Computed values

- vitreous Al$_{2}$SiO$_{5}$, reaction Al-O + H2 → Al-H + H-O of one molecule with one Al-O bond, at one 1.7 Å bond picked for a low transition state and for a low product, with the attacked Al bonded to 4 O, and the leaving O to 2 Al at an angle of 126° to the bond, with the molecule beside it, before it reacts: r2SCAN+rVV10 (remark: a learned potential made the glass) internuclear distance r between the attacked aluminum and the leaving oxygen 1.70 angstrom, separation between the Al under attack and the incoming molecule's attacking H 3.48 angstrom, H–H separation between the attacking and transferring atoms of the molecule 0.75 angstrom, distance between the leaving O and the transferred H 2.17 angstrom